First-principles data

Within r2SCAN, Sr3Ga2SnSi (Imm2) is found to have a V/N of 29.0 Å3/atom. Sr2CaS3 (P-3m1) was studied in r2SCAN, where its V/N equals 26.1 Å3/atom. SrMg3S4 (P4/mmm) was studied in r2SCAN, where its V/N equals 20.5 Å3/atom. InGaP2O8 (C2) was studied in LDA, where its V/N equals 13.6 Å3/atom. Be3Zn3S5Se (P3m1) was studied in PET-OMAD-S (machine-learned potential), where its V/N equals 17.2 Å3/atom. Within LDA, Ba4Ca2HfO8 (I4/mmm) is found to have a V/N of 18.2 Å3/atom. Within PBEsol, Ag5H3F2 (C2/m) is found to have a V/N of 11.6 Å3/atom. Within LDA, Ga2AlAs3 (C2221) is found to have a V/N of 22.3 Å3/atom.